DFT results

| compound | case | theory | remark | quadrupole coupling C_Q of ¹⁷O [MHz] |
|---|---|---|---|---|
| InGaZnO4 (amorphous) | O atom (bonded to 2 In and 2 Zn at 2.00 to 2.20 Å), pristine, quenched model 1 | r²SCAN with semicore states | such values missed their lab check; a learned potential made the glass | -1.79 |